crystal & symmetry & case & functional & result \\
\hline
Ni2AgS4 & P2/m & - & PBEsol+DMFT & largest lasting moment of a d shell in the paramagnet 0.089 μB; largest instantaneous moment of a d shell 1.117 μB; mass enhancement of the quasiparticles 1.119 \\
O6Ta2Ti & No. 8 & - & PBEsol+DMFT & largest lasting moment of a d shell in the paramagnet 0.155 μB; largest instantaneous moment of a d shell 1.273 μB \\
Pd6SbY & No. 123 & -1.2% [001] uniaxial strain & PBEsol+DMFT & largest lasting moment of a d shell in the paramagnet 0.019 μB; largest instantaneous moment of a d shell 0.681 μB; mass enhancement of the quasiparticles 1.025 \\
RhSn & P213 & - & PBEsol+DMFT & largest lasting moment of a d shell in the paramagnet 0.029 μB; largest instantaneous moment of a d shell 1.144 μB; mass enhancement of the quasiparticles 1.098 \\